(2×1) Si(100) with F on every dimer atom, one each, etch step (*Si)SiF3 + F2(g) → *SiF + SiF4(g) (F2 breaking the last Si-Si back bond; once the site has reacted with 2 F2; Ge in place of one of the site's Si neighbours), cell area 1.18 nm² | r2SCAN+rVV10 | reaction ZPE change, ΔZPE_rxn (separated products minus separated reactants): 0.06 eV